First-principles data

Within r²SCAN+rVV10, a rutile cell of 8 TiO2 formula units with 2 Ti replaced with La and 1 O atom removed (lowest arrangement found, (101) film clamped to the lattice of MoO2, space group P1) (remark: not checked against measurements; the rutile cell is probably only metastable; the rutile cell is partly reconstructed; for one orientation of the dopants) is found to have a ΔE_strain relative to the unstrained structure of 58.3 meV per formula unit, a mean biaxial stress (negative if compressive) of -6.2 GPa, a strain applied to the film plane via the basal-plane lattice parameter (tension positive) of -2.82 % and a film in-plane strain set through cell parameter c (positive in tension) of -9.96 %. Within r²SCAN + Boltzmann transport with a constant mean free path, CaPb3 (Pm-3m) (r2SCAN structure) (remark: this method missed its lab check; the lattice has imaginary phonons at 295 K in one or more functionals) is found to have a single-band carrier concentration at 295 K from the absolute value of the mean R_H of 0.261 ×10²² cm⁻³ and a μ_Hall/ℓ (T = 295 K, MFP ℓ in nm) of 10.3 cm² V⁻¹ s⁻¹.